Simulation summary

[PBE] 4H-SiC, initial space group P63mc (remark: doubtful: it includes the strain energy of another functional's geometry): total-energy difference E − E_R3m = -0.04 meV per atom